DFT results

compound & space group & theory & minimum optical phonon frequency ω$_{min}$ at the Γ point (imaginary modes negative) [cm⁻¹] & ⟨ε$_∞$⟩ & directionally averaged long-wavelength refractive index & birefringence n$_∥$ − n$_⊥$ relative to the optic axis \\
\hline
MgAl2GeN4 & I-42m & r2SCAN meta-GGA & 291.9 & 4.488 & 2.119 & 0.048 \\